First-principles data

Within vdW-DF-cx, Bi₂SnGaAl [P4/nmm] (m/n superlattice, m = 1, n = 1) is found to have an atomic volume of 26.8 Å³ per atom.

Within PBEsol+D3(BJ), AuKRbP [Ama2] is found to have a CBM effective mass of 0.36 m0.

Within SCAN, Zr₂Ge [I4/mcm] is found to have a DOS within ~0.4 eV of EF of 0.537 states/eV per atom.

Within RPA@r²SCAN, MnWTa₂ [P4/mmm] is found to have an enthalpy of formation of -0.14 eV/atom.

Ir₅WTi₃Ta₃ [Cmm2] (m/n superlattice, m = 1, n = 1) was studied in HISS, where its atomic volume equals 15.3 Å³ per atom.

CdScCsS₃ [Cmcm] was studied in TPSS, where its CBM effective mass equals 1.48 m0.

platinum digermanide [Fm3̄m] was studied in r2SCAN meta-GGA, where its DOS within ~0.4 eV of EF equals 0.390 states/eV per atom.

Cu₃Zn₃Au₂ [Pmmm] (m/n superlattice, m = 1, n = 1) was studied in BEEF-vdW, where its atomic volume equals 14.8 Å³ per atom.